rock-salt indium phosphide, (110) biaxial strain, ε = -1% | CHGNet 0.3.0 (machine-learned potential) | min. optical phonon freq. at Γ (imag. as negative) -114.5 cm-1
rhombohedral SnInScSrO6 [#146] | DFT-HSE06 | CBM effective mass 0.35 m₀
tetragonal GaSr5 [#123] | DFT-r2SCAN | cell volume per atom 46 Å³ per atom
tetragonal Nb3Hf4 [#139] | r2SCAN+SOC | cell volume per atom 20 Å³ per atom
tetragonal Pb2MgS2Se [#139], 8 GPa | DFT-PBEsol (remark: without LO-TO splitting) | highest optical phonon frequency at Γ 332 cm-1
rhombohedral tetraarsenic triselenide (As4Se3) [#166], 4.5 GPa | rev-vdW-DF2 | calculated band gap 0.0 eV
4H-silver [#194], uniaxial strain ε = -1.2% along [11-20] | DFT-HSE06 | calculated band gap 0.0 eV [measured: unstrained Ag (phase not stated): band gap = 0 eV (a metal, no gap)]
tetragonal AlWNb [#107] | DFT-r2SCAN | phonon resistivity ρph perpendicular to c at T = 300 K 37.08 micro-ohm cm | phonon resistivity ρph parallel to c at T = 300 K 28.49 micro-ohm cm | EPC constant λ 0.358 | electronic MFP λe (T = 300 K) 6.103 nm
stannite Cu2HgGeS4 [I-42m] | DFT-r2SCAN (remark: doubtful) | c-axis lattice thermal conductivity at 300 K 1.379 W m⁻¹ K⁻¹
hafnon (hafnium silicate) | DFT (LDA) | calculated minimum direct band gap 5.579 eV
orthorhombic ordered Mn3GaSn0.5Si1.5 [#65] | DFT-PBEsol | net magnetization 0.8 Bohr magnetons per atom
hexagonal CuSc3Y3Si2 [#189] | WC | cell volume per atom 22 Å³ per atom